Calculated properties

BaLi8Pd (R3m); the learned potential PET-MAD, at its own relaxed structure and not DFT's; volume in a learned potential, at its own relaxed structure: 22.59 Å³ per atom; formation energy in a learned potential, at its own relaxed structures: -0.093 eV per atom; energy above rivals in a learned potential, at its own relaxed structures: 37 meV per atom